Simulation summary

At the SevenNet-0+D3(BJ) (machine-learned potential) level, AlAgP2Se5S in P1, triclinic shows a formation energy of -0.3 eV per atom.
According to PBEsol, IrSr2 in Fm-3m, cubic has a volume of 30 Å³ per atom.
According to TM, In4GaP2Sb3 in R3m (+1% biaxial strain in the (0001) plane) has an energy relative to the unstrained cell of 1.744 meV/atom and a mean in-plane stress, positive in tension of 1.008 GPa.
At the r2SCAN level, NiCu2Sn2 in P-6m2 (remark: without LO-TO splitting) shows a highest zone-center phonon of 244 cm⁻¹.
According to r2SCAN+D3(BJ), Ti2HfS3Se3 in P3m1, trigonal has a formation energy of -1.5 eV per atom.
At the SevenNet-0+D3(BJ) (machine-learned potential) level, NbLaO4 in F-43m, cubic shows a formation energy of -2.8 eV per atom.
According to PET-OMat-S (machine-learned potential), ordered Mg0.375Hg0.625S0.75Se0.25 in P3m1, trigonal has an elastic constant C44 of 14.42 GPa, a Poisson's ratio (Hill average) of 0.347, a longitudinal speed of sound in a polycrystal of 3.546 km/s, a transverse speed of sound in a polycrystal of 1.714 km/s and an elastic Debye temperature of 192.5 K.
According to PBEsol, Sc2Co in I4/mcm has a density of states within about 0.2 eV of the Fermi level of 1.239 states/eV per atom.